First-principles data

compound  space group  functional  result  measured
Pd₃Hg₅Te  I4̄m2, No. 119  r2SCAN+rVV10  cell volume per atom 22.1 Å^3/atom  -
β-SnS  Cmcm  r2SCAN+rVV10  mass per unit volume 5.25 g cm⁻³; formation energy with respect to competing phases 23 meV per atom; cohesive energy E_c 3.77 eV/atom  SnS (Pnma): cohesive energy 3.53 eV per atom (heats of formation); SnS (herzenbergite, Pnma): density 5.197 g/cm³ (calculated from X-ray cell)